Cr2PAs in P-6m2 | PW91 | density of states within about 0.2 eV of the Fermi level 0.649 states/eV per atom | mean Fermi velocity 3.253 10⁵ m/s | spin polarisation near the Fermi level 24.31 % | largest spin moment on one atom 2.172 μB
Mg4NSbI2 in I-4m2 | DFT (LDA) (remark: doubtful) | density of states within about 0.2 eV of the Fermi level 0.069 states/eV per atom
PdNi3Ge2Si2 in Pm, pressurized to 10 GPa | LAK | density of states within about 0.2 eV of the Fermi level 0.248 states/eV per atom
InSbS4 in Cmmm, pressurized to 8 GPa | PBE+D3(BJ) (remark: doubtful) | density of states within about 0.2 eV of the Fermi level 0.166 states/eV per atom
Ge3C in P-4m2, uniaxially strained by +2% along [100] | DFT-PBE | density of states within about 0.2 eV of the Fermi level 0.127 states/eV per atom | energy relative to the unstrained cell 2.461 meV/atom | uniaxial stress, positive in tension 2.500 GPa
Ag7In3 in P3m1, -2.25% biaxial strain in the (0001) plane, other dimensions held | LDA (VWN) | density of states within about 0.2 eV of the Fermi level 0.321 states/eV per atom
Ru4RhCo3 in Pmm2, +1% equibiaxial strain in (001) | DFT-PBEsol | density of states within about 0.2 eV of the Fermi level 1.192 states/eV per atom | spin polarisation near the Fermi level 0.24 % | largest spin moment on one atom 1.074 μB | energy relative to the unstrained cell 4.074 meV/atom | mean in-plane stress, positive in tension 5.451 GPa
TaNbRu2 in P4/mmm, -0.8% equibiaxial strain in (001) | DFT-PBE | density of states within about 0.2 eV of the Fermi level 0.858 states/eV per atom | mean Fermi velocity 4.101 10⁵ m/s
NaSb in P4/mmm | DFT (LDA) (remark: doubtful) | density of states within about 0.2 eV of the Fermi level 0.340 states/eV per atom
CoIr2Si6 in P-3m1, uniaxial [1-100] strain of +2%, laterally clamped | DFT-PBE | density of states within about 0.2 eV of the Fermi level 0.342 states/eV per atom | energy relative to the unstrained cell 4.252 meV/atom | uniaxial stress, positive in tension 4.579 GPa
TaNbN2 in Imm2 | DFT-PBE (remark: doubtful) | density of states within about 0.2 eV of the Fermi level 0.062 states/eV per atom
Co4HfZrSi4 in Cmmm | DFT-PBEsol | density of states within about 0.2 eV of the Fermi level 0.543 states/eV per atom